r²SCAN gives orthorhombic niobium germanide Nb8Ge (Fmmm, orthorhombic) a N(E) within ~0.4 eV of E_F of 0.945 states/eV per atom.
r²SCAN predicts that Y6P2SbAs3 (Cm) has a N(E) within ~0.4 eV of E_F of 0.111 states/eV per atom and a mixing enthalpy with respect to P-3m1 Y3PSb2 and P-3m1 Y3PAs2 of 12.59 meV per atom.
GW (G₀W₀@r2SCAN) predicts that Tl substituting for In in In2GaAl4P7 (Imm2) (1 in 4) has a computed largest spacing between adjacent energy levels near the Fermi level of 1.960 eV and a computed highest occupied to lowest unoccupied eigenvalue gap of 1.960 eV.
PBEsol predicts that monoclinic Ti-Zn-Ga compound Ti2ZnGa3 (P2/m, monoclinic) has a cell volume per atom of 14.9 Å³/atom.
r2SCAN+D3(BJ)-ATM gives the (001) surface of CaCuO2 (Cmcm) (3.8 Å film) a computed direct band gap of 0.683 eV.
BLYP predicts that the neutral point defect K_{i} in trigonal potassium magnesium cobalt hydride K2MgCoH6 (P-3, trigonal) (supercell of 30 atoms) has a N(E) within ~0.4 eV of E_F of 0.203 states/eV per atom, a spin polarisation of the electronic states near the Fermi level of 35.89 %, a total spin magnetic moment of the cell of 3.675 μ_B and a max. atomic spin moment m_s of 0.789 μ_B.
HSE06+D3(BJ) predicts that the point defect Pb_{Bi} (next to 3 S and 3 Te) in triclinic Bi3Sb3S4Te5 (P1, triclinic) (site fraction 1/6) has an energy of substitution of 0.13 eV.
HSE06 gives the (110) surface plane of tetragonal silver aluminum oxide AgAlO2 (I-42d, tetragonal) (8.7 Å thick film) a mean nearest-neighbour (NN) spacing of 1.851 angstrom, a slab thickness between the outermost nuclei of 7.888 angstrom and a minimum distance between any two atoms of 1.671 angstrom.
r²SCAN gives tetragonal Ni-Cu compound Ni3Cu (P4/mmm, tetragonal) a N(E) within ~0.4 eV of E_F of 0.999 states/eV per atom, a spin polarisation of the electronic states near the Fermi level of -68.76 % and a max. atomic spin moment m_s of 0.803 μ_B.
PBEsol gives Sn substituting for Bi in LaBiAl2O6 (R32) (1 in 4) a total spin magnetic moment of the cell of 0.975 μ_B and a max. atomic spin moment m_s of 0.302 μ_B.
HSE06 gives a neutral Cu interstitial in SrSiV2O8 (P-3) (36-atom cell) a computed largest spacing between adjacent energy levels near the Fermi level of 2.422 eV, a computed highest occupied to lowest unoccupied eigenvalue gap of 0.057 eV, a total spin magnetic moment of the cell of 1 μ_B and a max. atomic spin moment m_s of 0.360 μ_B.
PBEsol gives Y4SiAs2Se (I-4m2) a c33 of 196.8 GPa, a c44 of 36.55 GPa, a Poisson's ratio ν_H in the Hill approximation of 0.238, a longitudinal wave speed c_L in a polycrystal of 5.260 km s⁻¹, a polycrystalline transverse sound velocity of 3.084 km s⁻¹ and a Debye temperature derived from elastic moduli of 354.8 K.
WC predicts that the (10-10) surface plane of rhombohedral Ti-Rh-Au compound Ti3Rh4Au (R-3m, rhombohedral) (3.8 Å thick film) (remark: doubtful: it includes the strain energy of another functional's geometry) has a γ_surf of 2.35 J/m^2.
MACE-MPA-0 (machine-learned potential) gives the point defect W_{Mo} in rhombohedral Ta-Mo-Ru-Co compound Ta4Mo2RuCo (R-3m, rhombohedral) (site fraction 1/8) an energy of substitution of 0.41 eV.
PBEsol gives tetragonal strontium molybdenum nickel phosphide SrMoNiP2 (I-4m2, tetragonal) a lowest q = 0 optical phonon frequency ν_opt (minus sign if imaginary) of 95.51 cm^-1.
PBEsol predicts that a neutral La interstitial in BaLaSb (I4/mmm) (30-atom cell) has a N(E) within ~0.4 eV of E_F of 1.061 states/eV per atom.
HSE06 predicts that rhombohedral Cd5S2Se3 (R3m, rhombohedral) has a computed band gap E_g of 1.52 eV.
HISS+SOC gives the (100) surface of Pb4SnS3Se2 (Imm2) (8.4 Å film) a VBM depth below vacuum of 5.16 eV.
r2SCAN+rVV10 gives the neutral point defect V_{Zn} in hexagonal Co-Zn compound Co3Zn (P-6m2, hexagonal) (supercell of 36 atoms) (remark: doubtful) a total spin magnetic moment of the cell of 47.43 μ_B.
PBEsol gives the neutral point defect V_{Cr} in tetragonal chromium iron rhodium nitride Cr2FeRhN (P4/mmm, tetragonal) (supercell of 30 atoms) (remark: doubtful) an average outward movement of the atoms coordinating the defect site of -0.131 angstrom and a largest host-atom relaxation distance of 0.136 angstrom.
LDA predicts that cubic Sc-Nb-Ru-Rh compound ScNbRuRh (F-43m, cubic) has a computed band gap E_g of 0.00 eV.
r²SCAN gives orthorhombic vanadium manganese germanide V5Mn6Ge (Cmmm, orthorhombic) (remark: doubtful) a total magnetic moment per atom of 0.42 μ_B/atom.
HSE06 gives the (010) surface plane of monoclinic Ir-Sn compound Ir2Sn3 (C2/c, monoclinic) (6.0 Å thick film) a computed band gap E_g of 0.00 eV.
vdW-DF-cx predicts that the (110) surface plane of Heusler ScPd2Al (4.5 Å thick film) has a work function of 3.41 eV.
revTPSS gives a neutral Pt-on-Ge antisite in Zr2PtGe2 (P4/mbm) (30-atom cell) (remark: doubtful: the average over energy may be far from the value at the Fermi level itself, and can even change the other way) a N(E) within ~0.4 eV of E_F of 0.471 states/eV per atom.
LDA gives the point defect Bi_{Sb} (next to 1 Al and 3 In) in triclinic In5AlAs4Sb2 (P1, triclinic) (site fraction 1/4) (remark: doubtful: it includes the strain energy of another functional's geometry) an energy of substitution of 0.42 eV.
r²SCAN predicts that the neutral point defect Bi_{La} in rhombohedral lanthanum bismuth oxide LaBiO3 (R-3, rhombohedral) (30-atom supercell, referenced to the pure elements) has a formation energy E_f of 6.29 eV.
HSE06 predicts that orthorhombic cesium beryllium fluoride CsBeF3 (P212121, orthorhombic) has a computed band gap E_g of 8.92 eV.
HSE06 gives the (110) surface plane of tetragonal Sr-Y-Zn compound Sr3YZn4 (P4/mmm, tetragonal) (7.9 Å thick film) a work function of 2.98 eV.
HSE12 predicts that the (110) surface plane of tetragonal Zr-Ti-Ir compound Zr5Ti4Ir4 (I4/m, tetragonal) (22.4 Å thick film) has a work function of 3.43 eV.
PBEsol gives the point defect Mn_{Ge} in epsilon-Fe3Ge (site fraction 1/6) (remark: doubtful) an a-axis lattice constant of 5.039 angstrom, a lattice parameter c of 4.105 angstrom, a ⟨d_NN⟩ (dopant site, 12-fold coordination) of 2.511 angstrom and a volume change per atom of -1.590 %.
LDA predicts that SnSiGe2 (Amm2) has a computed highest occupied to lowest unoccupied eigenvalue gap of 0.000 eV.